r²SCAN run on Si: silicon with 2 N, 1 Si and 1 H added, in charge state +1, structure db4aa7 finished: E_rel (start = 0) = -1.24 eV
r²SCAN run on HfO2: polar orthorhombic HfO2 with 1 O and 2 Ti added, and 2 Hf removed, in charge state −2, structure 2317b7 finished: E_rel (start = 0) = -0.40 eV